Computed values

IrSbTe (#198), hole carriers by HSE06 + SOC -> Seebeck coefficient at 900 K (doping 1e+18 per cm³) 713 μV/K, Seebeck coefficient at 900 K (doping 1e+19 per cm³) 521 μV/K, Seebeck coefficient at 900 K (doping 1e+20 per cm³) 325 μV/K, Seebeck coefficient at 900 K (doping 1e+21 per cm³) 140 μV/K
ZnTa2O6 (#44), electrons as charge carriers by r2SCAN + SOC -> Seebeck coefficient at 900 K (doping 1e+18 per cm³) -742 μV/K, Seebeck coefficient at 900 K (doping 1e+19 per cm³) -544 μV/K, Seebeck coefficient at 900 K (doping 1e+20 per cm³) -347 μV/K, Seebeck coefficient at 900 K (doping 1e+21 per cm³) -156 μV/K
SrC2O4·H2O (#2), hole carriers by r2SCAN + SOC (remark: The holes are so heavy that they may hop rather than move in bands, which the calculation assumes) -> Seebeck coefficient at 900 K (doping 1e+18 per cm³) 849 μV/K, Seebeck coefficient at 900 K (doping 1e+19 per cm³) 651 μV/K, Seebeck coefficient at 900 K (doping 1e+20 per cm³) 452 μV/K, Seebeck coefficient at 900 K (doping 1e+21 per cm³) 253 μV/K
PbMgF6 (#148), electrons as charge carriers by r2SCAN + SOC -> Seebeck coefficient at 900 K (doping 1e+18 per cm³) -618 μV/K, Seebeck coefficient at 900 K (doping 1e+19 per cm³) -420 μV/K, Seebeck coefficient at 900 K (doping 1e+20 per cm³) -229 μV/K, Seebeck coefficient at 900 K (doping 1e+21 per cm³) -79 μV/K
layered antiperovskite Li7O2Br3 (I4/mmm), electrons by HSE06 + SOC -> Seebeck coefficient at 900 K (doping 1e+18 per cm³) -557 μV/K, Seebeck coefficient at 900 K (doping 1e+19 per cm³) -361 μV/K, Seebeck coefficient at 900 K (doping 1e+20 per cm³) -190 μV/K, Seebeck coefficient at 900 K (doping 1e+21 per cm³) -110 μV/K
BiAl2S4 (#126), electrons as charge carriers by r2SCAN + SOC -> Seebeck coefficient at 900 K (doping 1e+18 per cm³) -703 μV/K, Seebeck coefficient at 900 K (doping 1e+19 per cm³) -504 μV/K, Seebeck coefficient at 900 K (doping 1e+20 per cm³) -305 μV/K, Seebeck coefficient at 900 K (doping 1e+21 per cm³) -95 μV/K
ZrTi2Ni4Sb4 (#121), electrons as charge carriers by r2SCAN + SOC (remark: The undoped crystal's own electrons and holes change the coefficient by 10 μV/K or more up to 10¹⁸ per cm³ at 600 K and up to 10¹⁹ at 900 K, and the second set's often at heavier doping and lower temperature too. Those values hang on the gap, and on giving electrons and holes the same relaxation time. HSE06 gives these bands a gap of 0.92 eV) -> Seebeck coefficient at 900 K (doping 1e+18 per cm³) -190 μV/K, Seebeck coefficient at 900 K (doping 1e+19 per cm³) -408 μV/K, Seebeck coefficient at 900 K (doping 1e+20 per cm³) -349 μV/K, Seebeck coefficient at 900 K (doping 1e+21 per cm³) -167 μV/K
GaAl3N4 (Pmn21), electrons by HSE06 + SOC -> Seebeck coefficient at 900 K (doping 1e+18 per cm³) -480 μV/K, Seebeck coefficient at 900 K (doping 1e+19 per cm³) -285 μV/K, Seebeck coefficient at 900 K (doping 1e+20 per cm³) -116 μV/K